an O vacancy near the interface of SiO2 on the polar faces of GaN, 0.7 Å into the amorphous SiO2 from interface 1, the Ga face, (0001), of GaN against SiO2 by HISS (remark: one site in one model; one charge is only metastable; includes a wider rearrangement of the stack; the same calculation in HSE06 missed its lab check) => transition level above valence band of GaN (-1/-2) 4.37 eV
Ga vacancy near the interface of Al2O3 on GaN(0001), d = 0.8 Å from interface 1 into GaN, (0001) Ga-face of GaN abutting Al2O3, NN: 3 N + 1 O by HSE (remark: one site in one model; a metastable level; the defect moves or rebonds away from this site; includes a wider rearrangement of the stack; not converged with the cell's size; a broken-symmetry spin state; this method missed its lab check) => transition level above valence band of GaN (+1/0) 1.92 eV, transition level below conduction band of GaN (+1/0) 1.29 eV, transition level above valence band of amorphous Al2O3 (+1/0) 2.34 eV, transition level below conduction band of amorphous Al2O3 (+1/0) 3.10 eV